First-principles data

cubic Ge(110) covered by rhombohedral SrZrN2(10-14) | r2SCAN+rVV10 with HSE06 band edges | valence offset (film less substrate) -1.03 eV | conduction offset (film less substrate) -0.556 eV
cubic SrTiO3(100) covered by orthorhombic SiS2(010) | r2SCAN+rVV10 with HSE06 band edges | valence offset (film less substrate) -0.675 eV | conduction offset (film less substrate) -0.134 eV
tetragonal GeO2(100) covered by cubic SrS(100) | r2SCAN+rVV10 with HSE06 band edges | valence offset (film less substrate) 1.34 eV | conduction offset (film less substrate) 1.01 eV
orthorhombic SrNb6O16(010) covered by trigonal Sm2O2S(01-11) | r2SCAN+rVV10 with HSE06 band edges (remark: 4f levels left out) | valence offset (film less substrate) 1.56 eV | conduction offset (film less substrate) 2.35 eV
tetragonal AlGaAs2(112) [zincblende (110)] covered by hexagonal MoSe2(0001) | r2SCAN+rVV10 with HSE06 band edges | valence offset (film less substrate) 0.192 eV | conduction offset (film less substrate) -0.157 eV
cubic BaSnO3(100) covered by orthorhombic CsPbBr3(010) | r2SCAN+rVV10 with HSE06 band edges | valence offset (film less substrate) 2.68 eV | conduction offset (film less substrate) 1.77 eV
orthorhombic SrSi6N8(100) covered by cubic RbCl(100) | r2SCAN+rVV10 with HSE06 band edges | valence offset (film less substrate) -2.16 eV | conduction offset (film less substrate) -0.307 eV
cubic InAs(110) covered by cubic Ag3PO4(110) | r2SCAN+rVV10 with HSE06 band edges | valence offset (film less substrate) -1.42 eV | conduction offset (film less substrate) 0.0568 eV
F-43m InP(110) on P21/m HfS3(001) | r2SCAN+rVV10 with HSE06 band edges | valence offset (film less substrate) 1.12 eV | conduction offset (film less substrate) 0.568 eV
orthorhombic AgCu2PS4(010) covered by tetragonal ZrO2(101) | r2SCAN+rVV10 with HSE06 band edges | valence offset (film less substrate) -2.53 eV | conduction offset (film less substrate) 0.672 eV
tetragonal InGaAs2(112) [zincblende (110)] covered by hexagonal MoSe2(0001) | r2SCAN+rVV10 with HSE06 band edges | valence offset (film less substrate) -0.375 eV | conduction offset (film less substrate) 0.467 eV
R-3m KLuS2(10-14) on F-43m GaP(110) | r2SCAN+rVV10 with HSE06 band edges | valence offset (film less substrate) -0.789 eV | conduction offset (film less substrate) 0.281 eV